Computed values

According to r2SCAN+rVV10, Rb4CeU3Te8 [R-3m] has a conduction-band effective mass of 0.61 mₑ.
According to DFT-r2SCAN, Pd3SnSb [Cm] has a hyperbolic bandwidth of 0.00 eV and an avg. Im ε_inter for λ from 800 to 2500 nm of 34.
At the DFT-r2SCAN level, Ta4W [I4/m] shows a mean atomic volume of 18 Å³ per atom.
According to r2SCAN+rVV10, BiY2As [P63/mmc] has a heat of formation of -1.4 eV per atom.
According to DFT-r2SCAN, CsSbS2O8 [P212121] has an average QTAIM atomic volume of Cs of 35.7 Å³, an average QTAIM atomic volume of Sb of 17.8 Å³, an average QTAIM atomic volume of S of 3.6 Å³ and an average QTAIM atomic volume of O of 15.9 Å³.
According to r2SCAN shifted to the HSE06 gap, beta-FeP4 [C2/c] has a real part of the refractive index for E ∥ b at 589 nm of 4.36, an index of refraction at 589 nm approximately perpendicular to the bc-plane of 4.40 and a refractive index at 589 nm at 6° to the c axis of 4.88.
At the r2SCAN+rVV10 level, AlAgCs2Cl6 [P-3m1] shows a conduction-band effective mass of 0.43 mₑ.
At the DFT-r2SCAN level, Zn3Pd4Ti2 [C2/m] shows a mean net atomic charge of Ti from Bader analysis of 1.48 e, a mean net atomic charge of Pd from Bader analysis of -0.82 e and a mean net atomic charge of Zn from Bader analysis of 0.11 e.
According to DFT-r2SCAN, TiRhCa2O6 [P21/c] has an elastic constant C46 of -4.4 GPa.
At the DFT-HSE06 level, C14H18CuIN4S2 [C2/c] shows a calculated minimum vertical gap between the valence and conduction bands of 3.31 eV, a calculated band gap with SOC of 3.22 eV and a calculated lowest direct bandgap including spin-orbit interaction of 3.22 eV.
According to r2SCAN+rVV10, Y6Sb3As2Se [C2/m] has an Y-4d N(E_F) per eV per Y atom of 0.28, a Sb-5s N(E_F) per eV per Sb atom of 0.001, a Sb-5p N(E_F) per eV per Sb atom of 0.067, an As-4s N(E_F) per eV per As atom of 0.001, an As-4p N(E_F) per eV per As atom of 0.049 and a Se-4p N(E_F) per eV per Se atom of 0.038.
At the DFT-r2SCAN level, Fe2RhCu [I4/mmm] shows a resistivity × MFP, worst axis of 9.98 ×10⁻¹⁶ Ω m² and a spin polarization of the current of 45 %.